At the SCAN level, a sheet of MoSe2 (remark: without LO-TO splitting) shows a highest-frequency Γ mode without LO–TO splitting of 358 cm⁻¹. At the GGA-PBE level, a sheet of TaSe2 (-2% uniaxial strain in its plane, at right angles to a shortest lattice vector) (remark: without LO-TO splitting) shows a highest-frequency Γ mode without LO–TO splitting of 257 cm⁻¹. According to SevenNet-l3i5 (machine-learned potential), KScNb<sub>2</sub>O<sub>6</sub> in P4/mmm, no. 123 (remark: without LO-TO splitting) has a highest-frequency Γ mode without LO–TO splitting of 745 cm⁻¹. At the PBE+D3(BJ) level, MoSi2-type Au<sub>2</sub>Al (uniaxial [001] strain of -3%) (remark: without LO-TO splitting) shows a highest-frequency Γ mode without LO–TO splitting of 205 cm⁻¹. At the LDA level, titanium monosilicide in Cmmm, no. 65 (under uniaxial strain of -2.4% in the [001] direction, other dimensions fixed) (remark: without LO-TO splitting) shows a highest-frequency Γ mode without LO–TO splitting of 401 cm⁻¹. According to GFN1-xTB (tight binding), ordered In<sub>0.5</sub>Ga<sub>0.5</sub>N in P-4m2, no. 115 (biaxial ε<sub>∥</sub> = -3%, (001) plane) (remark: without LO-TO splitting) has a highest-frequency Γ mode without LO–TO splitting of 456 cm⁻¹. According to PET-MAD-S 1.6 (machine-learned potential), LaYNi<sub>2</sub>Se<sub>6</sub> in P4/mmm, no. 123 (remark: without LO-TO splitting) has a highest-frequency Γ mode without LO–TO splitting of 284 cm⁻¹. According to PET-OMAD-S (machine-learned potential), CsAu<sub>3</sub>NI in P3m1, no. 156 (remark: without LO-TO splitting) has a highest-frequency Γ mode without LO–TO splitting of 513 cm⁻¹.